## OsSi in Pm-3m
PBEsol + defect scattering theory results
remark: not checked against measurements; may not be converged with the cell's size; spin-orbit coupling would change it
residual resistivity per at.% excess Os in the dilute limit, with Si vacancies as the compensating defect: 15.0 μΩ-cm
residual resistivity per at.% excess Si in the dilute limit, with Os vacancies as the compensating defect: 8.42 μΩ-cm